Computed values

Ti2GaS (space group R3m) / BEEF-vdW / formation energy: -0.8 eV/atom
CV2 (space group P-3m1), +3.6% shear strain between [0001] and [1-100] / DFT-LDA / lowest optical phonon at the zone centre (negative if imaginary): 218.2 cm⁻¹
zirconium ditelluride (space group R-3m), under uniaxial strain of -1.2% in the [11-20] direction / HSE06+D3(BJ) (remark: without LO-TO splitting) / highest zone-center phonon: 236 cm-1
zinc-blende gallium antimonide (space group F-43m), shear strain of +1.2% between the [001] and [110] directions / r2SCAN meta-GGA / energy relative to the unstrained cell: 0.564 meV/atom / shear stress: 0.524 GPa
WPt4 (space group I4/m) / PET-OMat-S (machine-learned potential) / bulk modulus: 262 GPa
HfZr5Al3N3 (space group Cm) / r2SCAN meta-GGA / formation energy: -1.2 eV/atom
rhombohedral BiAlO3 (space group R3c), shear strain of +2.25% between the [1-100] and [11-20] directions / r2SCAN meta-GGA / lowest optical phonon at the zone centre (negative if imaginary): 74.29 cm⁻¹ / mean electronic relative permittivity: 5.430 / long-wavelength refractive index (mean over directions): 2.330
SnCdSe2 (space group P63mc) / r2SCAN+rVV10 (remark: without LO-TO splitting) / highest zone-center phonon: 205 cm-1
Cs2PdSe2 (space group Immm), with the lattice vectors of Cs2PdS2 / DD-r2SCANH / calculated band gap: 2.0 eV
Mg2Zn5O7 (space group R3m) / DFT (PBEsol) / electron effective mass: 0.20 m_e
Ca2In2I3Cl3 (space group Cm) / SevenNet-l3i5 (machine-learned potential) / shear modulus (Hill average): 6.80 GPa / Young's modulus (Hill average): 16.93 GPa / highest zone-centre vibration of the computed cell: 198.8 cm⁻¹ / energy of mixing from CaInCl3 and CaInI3 in the Cmcm structure: 0.216 meV/atom / Poisson's ratio (Hill average): 0.244 / longitudinal speed of sound in a polycrystal: 2.345 km/s
CsLuTe2 (space group R-3m) / AM05 / calculated band gap: 1.2 eV
V4Si3GeS4 (space group I-42m) / TM / density of states within about 0.4 eV of the Fermi level: 0.596 states/eV per atom
AlIn3NP3 (space group Cm), shear strain of +2.4% between the [100] and [010] directions / PET-MAD-S 1.6 (machine-learned potential) (remark: without LO-TO splitting) / highest zone-center phonon: 644 cm-1
Ba2SrCaO4 (space group P2/m), shear strain of +3.6% between the [100] and [010] directions / DFT (PBEsol) / lowest optical phonon at the zone centre (negative if imaginary): 41.10 cm⁻¹ / mean electronic relative permittivity: 4.180 / long-wavelength refractive index (mean over directions): 2.045
B2CSe (space group I-42d), pressurized to 5 GPa / r2SCAN meta-GGA / calculated smallest direct gap: 1.030 eV